When a C vacancy with added H near the interface of nitrided SiO2 on the polar faces of 4H-SiC (3.8 Å into the 4H-SiC from interface 1, the Si face, (0001), of 4H-SiC against nitrided SiO2) is calculated with HSE06 (remark: one site in one model; not checked against measurements), the passivation reaction energy (negative if exothermic) exchanging atoms with H2 molecules (Fermi level at mid-gap of 4H-SiC) is -0.29 eV.